DFT results

Q: What does optB88-vdW//rev-vdW-DF2 give for a layer of adsorbed CH on Al-terminated D0₂₃-ZrAl$_{3}$(110) (1.47 nm² surface supercell) (remark: not checked against measurements; the surface itself rearranges)?
A: The mean energy of formation per adsorbate from CH$_{4}$(g) and H$_{2}$(g) at 10.2 per nm² is 1.46 eV.

Task: estimate the optB88-vdW//rev-vdW-DF2 result for the NH$_{2}$-covered Al/Cu-terminated θ-CuAl$_{2}$(101) surface (1.41 nm² surface supercell) (remark: not checked against measurements; at best metastable in rev-vdW-DF2; may be far too high, as forms that rebuild the surface were set aside).
Answer: mean energy of formation per adsorbate from NH$_{3}$(g) and H$_{2}$(g) at 11.4 per nm² -0.64 eV and mean energy of formation per adsorbate from NH$_{3}$(g) and H$_{2}$(g) at 12.8 per nm² -0.48 eV

Q: What does rev-vdW-DF2 give for an adlayer of SiF on Ir(100) (1.19 nm² cell) (remark: a forced packing, past saturation)?
A: The mean formation energy per adsorbate at 13.4 per nm², referenced to HF(g), SiH$_{4}$(g) and H$_{2}$(g) is -2.93 eV.